compound, symmetry, system, method, remark, result
HfTi3O8, Immm, "+2.25% biaxial strain in the (001) plane, other dimensions held", AM05, doubtful, CBM effective mass 1.03 m_e
kieserite-type H2MgO5Se, -, +1.5% axial strain in the [010] direction, HSE06@PBE, -, calculated lowest direct bandgap 5.412 eV
hexagonal Ru-Cu compound RuCu, P-6m2, -, SevenNet-l3i5 (machine-learned potential), -, lowest zone-centre optic mode frequency (negative when imaginary) 83.47 cm⁻¹
rhombohedral ordered PbSe0.5Te0.5, R3m, -, AM05, -, mean atomic volume 41.8 Å³/atom